First-principles data

TiTa4Mo5 [P4/mmm, #123] / r2SCAN+SOC / density of states within about 0.4 eV of the Fermi level: 0.931 states/eV per atom
Y4Se3S [Pm-3m, #221], Y-site Ti (next to 6 Se), 1 out of 16 / r2SCAN (remark: doubtful) / substitution energy: 2.1 eV
SrZn4Si3 [P4/mmm, #123] / BEEF-vdW / density of states within about 0.4 eV of the Fermi level: 0.217 states/eV per atom
W2Cr(1 0 1) surface [I4/mmm, #139], thickness t = 11.6 Å / PBEsol / density of states within about 0.2 eV of the Fermi level: 0.764 states/eV per atom
CuAl2Se4(1 0 1) surface [I-42m, #121], thickness t = 4.8 Å / r2SCAN / mean distance to the nearest neighbour: 2.412 Å / distance between the film's outermost nuclei: 3.530 Å / shortest distance between two atoms: 2.391 Å
RhCo3(0001) surface [P63/mmc, #194], thickness t = 8.1 Å / r2SCAN / magnetic moment: 1.7 μB per atom
Sr2GaTe4 [P21/m] / HSE06 / theoretical band gap: 0.0 eV
W2MoCo3 [Pmm2, #25], neutral Mo on the W site (next to 9 Co, 1 Mo and 2 W), 36 atoms per supercell / optB88-vdW / density of states within about 0.4 eV of the Fermi level: 1.202 states/eV per atom
niobium(IV) telluride [Cm, #8] / vdW-DF3-opt2 / density of states within about 0.4 eV of the Fermi level: 0.788 states/eV per atom
Cs2PdAuO4(0 1 0) surface [Amm2, #38], thickness t = 5.2 Å / HSE06 / density of states within about 0.2 eV of the Fermi level: 0.268 states/eV per atom
Ni2Cu4Al9 [P-3m1, #164], Cu-site Zn (next to 8 Al and 3 Ni), 1 out of 12 / r2SCAN / density of states within about 0.4 eV of the Fermi level: 0.218 states/eV per atom
Zr4MoIn3 [P4/mmm, #123], neutral Mo self-interstitial, 32 atoms per supercell / HSE06 / density of states within about 0.4 eV of the Fermi level: 0.439 states/eV per atom
Mg6ZnGa [Amm2], In substituting for Ga, 1 in 8 / r2SCAN+D3(BJ)+SOC / density of states within about 0.4 eV of the Fermi level: 0.352 states/eV per atom
Mo2CuAl3 [P63/mmc] / OFR2 (remark: doubtful: it includes the strain energy of another functional's geometry) / formation energy: -0.2 eV per atom
Ca3SiO [Imma], Cr substituting for Ca (11-fold site), 1 in 18 / r2SCAN+rVV10 / substitution energy: 2.5 eV
damiaoite (PtIn2), (3 1 1)-oriented surface, thickness t = 7.7 Å / N12 / density of states within about 0.2 eV of the Fermi level: 0.510 states/eV per atom
RuCoNi2 [P-6m2], (11-20) surface, 7.6 Å film / HISS / theoretical band gap: 0.0 eV
Cu4HfZrSe6 [Pm, #6] / PET-OMat-S+D3(BJ) (machine-learned potential) / shear modulus (Hill average): 22.80 GPa / Young's modulus (Hill average): 57.89 GPa / highest zone-centre vibration of the computed cell: 282.8 cm⁻¹ / energy of mixing from Cu2HfSe3 and Cu2ZrSe3 in the P21/m structure: 0.276 meV/atom / Poisson's ratio (Hill average): 0.270
YZrGe(1 0 0) surface [P4/nmm, #129], thickness t = 8.3 Å / r2SCAN+SOC / work function: 3.4 eV
CdHg6SeTe2S4 [Cm, #8] / PET-OMat-S+D3(BJ) (machine-learned potential) / transverse speed of sound in a polycrystal: 1.271 km/s / elastic Debye temperature: 139.5 K
Ca2MgPt4Si3 [P-4m2, #115], neutral Si vacancy (5-fold site), 30 atoms per supercell / MS-B86bl / density of states within about 0.4 eV of the Fermi level: 0.481 states/eV per atom
Sr2Mg2SiGe [P4mm, #99], Mg-site Zn, 1 out of 8 / vdW-DF-cx (remark: doubtful: it includes the strain energy of another functional's geometry) / substitution energy: 0.3 eV
pseudobrookite-type dialuminium titanium pentaoxide, Al-site Cr, x_Cr = 8.33% / HSE06 / theoretical widest gap near the Fermi level: 3.866 eV / theoretical gap between filled and empty levels: 3.866 eV / net spin moment of the cell: 3 μB / largest spin moment on one atom: 2.534 μB
Nb2CoSi2(0 1 0) surface [C2/m, #12], thickness t = 5.5 Å / HSE12s / density of states within about 0.2 eV of the Fermi level: 0.557 states/eV per atom